DFT results

Crystal  Space group  Method  Calculated band-gap energy [eV]
WGe2  Pnma  HSE06 hybrid DFT  0.00
PtVSbS6  P2/m  r2SCAN+rVV10  0.62
trigonal NiSc$_2$Se$_5$  P$\bar{3}$m1  r2SCAN+rVV10  0.00
NiCr2ZrO6  P2/c  r2SCAN+U  2.92